Calculated properties

Sc6Ir3CuAg2 [Immm]
functional: DFT (PBEsol)
longitudinal sound velocity vl (polycrystalline): 4.596 km s⁻¹
polycrystalline transverse sound velocity: 2.157 km s⁻¹
Debye temperature from elastic constants: 280.4 K

PbGe2Te3 [Cm]
functional: DFT (PBEsol)
mean atomic volume: 29 Å^3/atom